DFT results

Al2GeSe [I-42d, tetragonal], carriers: holes, per-atom: 0.1 | DFT (PBEsol) | critical temperature for superconductivity with p-type doping of 0.1 holes per atom 13.5 K | T_c (anisotropic, 0.1 holes/atom) 14.5 K | electron-phonon coupling constant λ at a doping of 0.1 holes per atom 1.48 | logarithmic average phonon frequency ω_log at 0.1 holes per atom 9.5 meV
HgCu2SiSeS3 [Cm, monoclinic], carriers: holes, per-atom: 0.1 | DFT (PBEsol) | critical temperature for superconductivity with p-type doping of 0.1 holes per atom 0.1 K | T_c (anisotropic, 0.1 holes/atom) 0.2 K | electron-phonon coupling constant λ at a doping of 0.1 holes per atom 0.33 | logarithmic average phonon frequency ω_log at 0.1 holes per atom 13.3 meV